## InGaAl2P4 (I-42m), neutral P vacancy, 40-atom cell, from the pure elements
PET-OMat-S (machine-learned potential) results
formation energy: 3.06 eV

## In2S3 (R-3c), (10-10) surface, 7.6 Å film
r2SCAN results
electron affinity: 4.71 eV

## Mg2 Pb3 S4 Se1 (C2/m), neutral point defect V_Pb (next to 3 S and 3 Se), 30-atom supercell, referenced to the pure elements
PBEsol results
formation energy: 1.82 eV

## C4 Ti5 V3 (Cm), neutral point defect Vac_C (site 3 of 4), 36-atom simulation cell
r2SCAN results
density of states within about 0.4 eV of the Fermi level: 0.741 states/eV per atom